Within r2SCAN, Li2SnI4 [P1] (P1 site ordering, fraction of unlike pairs = 38%) (remark: doubtful: it includes the strain energy of another functional's geometry) is found to have an energy relative to the ordered C2/m structure of 2.066 meV/atom.